First-principles data

With r2SCAN+U, we obtain for GaAlVF6 (P312, #149) (remark: without LO-TO splitting) a maximum zone-center phonon frequency (no LO-TO splitting) of 568 1/cm.

Calculations on Ca4HoO(BO3)3 (Cm, #8) with r2SCAN (remark: without LO-TO splitting) yield a maximum zone-center phonon frequency (no LO-TO splitting) of 1358 1/cm.